Calculated properties

Q: What does r2SCAN give for a Zn atom (bonded to 4 O; 3.55 Å from the defect) at an O vacancy (charge +2; the missing O was bonded to 3 In and 1 Ga; nearest metals In at 2.2 Å, Ga at 2.2 Å, In at 2.4 Å, In at 2.9 Å and Zn at 3.5 Å) in amorphous InGaZnO4 (remark: such values missed their lab check; a learned potential made the glass)?
A: The ⁶⁷Zn quadrupolar coupling constant C_Q is 17.3 MHz and the EFG tensor asymmetry is 0.72.